First-principles data

Calculations on a thin film exposing the (11$\bar{2}$0) face of Cu$_3$Sr (with a thickness of about 10 Å) with DFT-r2SCAN yield a WF of 3.3 eV. With DFT-HSE06, we obtain for a thin film exposing the (10$\bar{1}$0) face of InAuZr (thickness: approx. 12 Å, indexing: ordered cell, substitution: Pd for outermost Au) a WF of 3.7 eV. Calculations on Hf$_4$TeSe$_3$H$_4$I$_4$ (R3m) with HSE06+D3 yield a cell volume per atom of 21 Å^3/atom. With DFT (LDA), we obtain for CsRbTe3 (Cc) a calculated maximum gap around the Fermi energy of 0.541 eV and a calculated E$_{LUMO}$ − E$_{HOMO}$ of 0.541 eV.